SevenNet-0 (machine-learned potential) gives a neutral O vacancy in cubic SrTiO3 (Pm-3m) (40-atom cell, from the pure elements) a formation energy E_f of 4.93 eV.
DFT (PBEsol) gives neutral Vac_{As} (site 1 of 4) in trigonal Ga3AlAs4 (P3m1) (32-atom supercell, elemental reference states) (remark: doubtful: it includes the strain energy of another functional's geometry) a formation energy E_f of 3.77 eV.